Simulation summary

At the HSE06 on r²SCAN geometries level, an O atom (bonded to 1 In and 3 Zn at 1.89 to 2.40 Å) in amorphous InGaZnO4 of low density (5.24 g/cm³) (defect-free, quenched sample 3) (remark: such values missed their lab check; a learned potential made the glass) shows an oxygen-17 quadrupolar coupling C_Q of 2.82 MHz.